DFT results

| Formula | Symmetry | System | Theory | Unit cell dimension a [Å] | Unit-cell parameter c [Å] | Calculated density [g cm⁻³] | Mean NN distance [Å] | Shortest F–neighbor distance in the first coordination shell [Å] | Largest F–ligand distance in the first coordination shell [Å] |
|---|---|---|---|---|---|---|---|---|---|
| YLuSe2F2 | R-3m | ε_biax = +0.8% in the (0001) plane | DFT-PBE | 4.070 | 26.64 | 5.994 | 2.592 | 2.371 | 2.434 |